Calculated properties

r2SCAN+rVV10 with HSE06 band edges predicts that Pbam Pb3O4(110) on R-3m Ba2NF(0001) has a ΔEv (Pb3O4 relative to Ba2NF) of -1.11 eV and a ΔEc (Pb3O4 relative to Ba2NF) of -1.21 eV.

r2SCAN+rVV10 with HSE06 band edges predicts that the P(010)/Bi2TeO5(100) interface has a ΔEv (P relative to Bi2TeO5) of 1.41 eV and a ΔEc (P relative to Bi2TeO5) of -1.28 eV.

r2SCAN+rVV10 predicts that Pt(001) on LiF(001) (rock salt structure) has an interfacial separation of 2.85 Å.

r2SCAN+rVV10 gives GaAs(110) grown on LaOF(100) a work of separation of 1.33 J/m², a minimum distance across the interface d_min of 1.92 Å and a dipole potential step across the interface of 2.62 eV.

r2SCAN+rVV10 predicts that TaBO4(110) grown on SnO2(100) has a work of separation of 2.15 J/m², a minimum distance across the interface d_min of 1.90 Å and a dipole potential step across the interface of 0.367 eV.

r2SCAN+rVV10 with HSE06 band edges predicts that the Ca4Sb2O(001)/RbBr(100) interface has a ΔEv (Ca4Sb2O relative to RbBr) of 3.72 eV and a ΔEc (Ca4Sb2O relative to RbBr) of -0.271 eV.

r2SCAN+rVV10 with HSE06 band edges predicts that P63/mmc LaSeF(0001) on F-43m InP(111)B, fit 2 has a ΔEv (LaSeF relative to InP) of -0.834 eV and a ΔEc (LaSeF relative to InP) of 0.232 eV.

r2SCAN+rVV10 gives In(SeO3)(OH) (P-1, #2) a crystallographic density Dx of 4.84 g/cm^3, an E_compound − E_competing phases of -7 meV per atom and an atomisation energy per atom of 4.03 eV per atom.

r2SCAN+rVV10 with HSE06 band edges predicts that the AlInP2(112) [zincblende (110)]/CuGaS2(101) interface, fit 2 has a ΔEv (AlInP2 relative to CuGaS2) of -0.0993 eV and a ΔEc (AlInP2 relative to CuGaS2) of -0.0961 eV.

r2SCAN with HSE06 band edges predicts that a Ta3Ag electrode on a-ZrO2 (remark: a learned potential made the glass; doubtful) has a hole Schottky barrier of 4.00 eV.

r2SCAN+rVV10 predicts that Cu(001) on top of Si-terminated La2SiO5(010) (X1 oxyorthosilicate structure) (remark: this method failed a lab check: a work of adhesion's change between two substrates) has a work of separation of 0.850 J/m², a W_adh (upper limit 2 × metal surface energy) of 0.852 J/m² and a contact angle θ of 125 °.

r2SCAN+rVV10 with HSE06 band edges gives Fm-3m PbTe(111) on Pnnm RuP2(010) a ΔEv (PbTe relative to RuP2) of 0.855 eV and a ΔEc (PbTe relative to RuP2) of 0.194 eV.

r2SCAN+rVV10 gives Zr2InN(0001) grown on BAs(111)B (remark: this method failed a lab check: work of separation) a work of separation of 3.18 J/m².

r2SCAN+rVV10 with HSE06 band edges predicts that P21/c XeF4(100) on F-43m BN(110) has a ΔEv (XeF4 relative to BN) of -0.399 eV and a ΔEc (XeF4 relative to BN) of -1.54 eV.

r2SCAN+rVV10 with HSE06 band edges gives Fm-3m K2PdCl6(111) on P63/mmc MoTe2(0001) a ΔEv (K2PdCl6 relative to MoTe2) of -1.61 eV and a ΔEc (K2PdCl6 relative to MoTe2) of -0.679 eV.

r2SCAN+rVV10 predicts that the 2D heterostructure WTe2/WSSe has an interlayer binding energy of 17.5 meV/Å^2, an interlayer spacing of 3.76 Å and an interlayer dipole step of -0.00440 eV.